compound & space group & case & functional & result \\
\hline
Cu$_{10}$W$_{8}$O$_{29}$ & C2/m & gap: HSE06, wavelength: 589, thickness: 500 & r²SCAN with independent particles and HSE06's gap & spread of the onset of absorption between polarisations 0.60 eV; absorption coefficient at 589 nm 3.23 per μm; limiting solar efficiency of a film 500 nm thick 22.7 %; electronic permittivity by independent particles 5.79 \\
HfI$_{2}$Br & C2/m & gap: HSE06, wavelength: 589, thickness: 500 & r²SCAN with independent particles and HSE06's gap & spread of the onset of absorption between polarisations 0.03 eV; absorption coefficient at 589 nm 0.79 per μm; limiting solar efficiency of a film 500 nm thick 16.4 %; electronic permittivity by independent particles 5.26 \\
InGaS$_{3}$ & Cmc2$_{1}$ & gap: G0W0, wavelength: 589, thickness: 500 & r²SCAN with independent particles and G0W0's gap & spread of the onset of absorption between polarisations 0.24 eV; absorption coefficient at 589 nm 0.00 per μm; limiting solar efficiency of a film 500 nm thick 2.5 %; electronic permittivity by independent particles 5.86; Abbe number 15.1 \\
CaCrSb & P4/nmm & gap: HSE06, wavelength: 589, thickness: 500 & r²SCAN+rVV10 with independent particles and HSE06's gap & spread of the onset of absorption between polarisations 0.24 eV; absorption coefficient at 589 nm 18.92 per μm; limiting solar efficiency of a film 500 nm thick 16.8 %; electronic permittivity by independent particles 12.71 \\
Cs$_{2}$Mg$_{3}$Te$_{4}$ & Ibam & gap: G0W0, wavelength: 589, thickness: 500 & r²SCAN+rVV10 with independent particles and G0W0's gap & spread of the onset of absorption between polarisations 0.06 eV; absorption coefficient at 589 nm 0.00 per μm; limiting solar efficiency of a film 500 nm thick 0.0 %; electronic permittivity by independent particles 4.31; Abbe number 19.8 \\
Ca$_{2}$SnI$_{3}$ & P3m1 & gap: HSE06, wavelength: 589, thickness: 500 & r²SCAN+rVV10 with independent particles and HSE06's gap & spread of the onset of absorption between polarisations 0.71 eV; absorption coefficient at 589 nm 7.23 per μm; limiting solar efficiency of a film 500 nm thick 20.2 %; electronic permittivity by independent particles 6.11 \\
Ba$_{3}$P$_{2}$F$_{4}$ & C222 & gap: HSE06, wavelength: 589, thickness: 500 & r²SCAN with independent particles and HSE06's gap & spread of the onset of absorption between polarisations 1.46 eV; absorption coefficient at 589 nm 3.77 per μm; limiting solar efficiency of a film 500 nm thick 30.7 %; electronic permittivity by independent particles 4.50 \\
CaBe(CO$_{3}$)$_{2}$ & C222$_{1}$ & gap: HSE06, wavelength: 589, thickness: 500 & r²SCAN with independent particles and HSE06's gap & spread of the onset of absorption between polarisations 0.30 eV; absorption coefficient at 589 nm 0.00 per μm; limiting solar efficiency of a film 500 nm thick 0.0 %; electronic permittivity by independent particles 2.32; Abbe number 64.7 \\
Tl$_{2}$TeO$_{6}$ & P321 & gap: HSE06, wavelength: 589, thickness: 500 & r²SCAN+rVV10 with independent particles and HSE06's gap & spread of the onset of absorption between polarisations 0.18 eV; absorption coefficient at 589 nm 2.56 per μm; limiting solar efficiency of a film 500 nm thick 18.0 %; electronic permittivity by independent particles 5.02 \\